DFT results

Formula; Space group; Case; Method; Remark; Result
Fe2CuNi (110); P4/mmm; d_slab = 5.4 Å; EAM (force field); -; surface energy σ 1.60 J m-2
TiPt2PdSi4; Pm; -; LAK; -; density of electronic states g(E) within roughly 0.4 eV on either side of the Fermi level 0.430 states/eV per atom
antifluorite lithium sulphide (111); Fm-3m; d_slab = 9.9 Å; TPSS; doubtful: it includes the strain energy of another functional's geometry; surface energy σ 0.35 J m-2
ordered Ge0.5Si2.5N4; R-3m; neutral germanium on the silicon site (Ge_Si) (6-fold site), 28-atom simulation cell; TPSS; -; "computed largest gap near E_F 2.252 eV; computed HOMO-LUMO gap 2.252 eV"
InGaNAs; R3m; (11-20) surface, 7.4 Å film; PBE; -; electron affinity 4.38 eV
CdInAlO4; Cm; neutral indium vacancy (V_In), -1.6% biaxial strain in the (11-20) plane of the ordered structure, 28-atom supercell, referenced to the pure elements; MACE-MPA-0 (machine-learned potential); -; E_f 7.56 eV
NbW; Cmme; -; PBEsol; -; V/N 16.5 A^3/atom
Ti4Mo4C5; Cm; neutral titanium vacancy (V_Ti) (site 1 of 3), 26-atom simulation cell; vdW-DF2; -; density of electronic states g(E) within roughly 0.4 eV on either side of the Fermi level 0.575 states/eV per atom
CdZn4S4Se (11-20); R3m; d_slab = 3.9 Å; PBE; -; surface energy σ 0.22 J m-2
GeS (germanium(II) sulfide); -; arsenic dopant on a sulfur site (As_S) in a sheet, 1 out of 16; PBEsol; -; electron work function 4.75 eV
LuInAsCl; -; neutral indium on the lutetium site (In_Lu) in a sheet, pure-element reservoirs, 36-atom supercell; WC; doubtful: it includes the strain energy of another functional's geometry; E_f 3.25 eV
NaH (sodium hydride); Fm-3m; (001) slab, d_slab = 16.8 Å; PBEsol; -; electron affinity 0.89 eV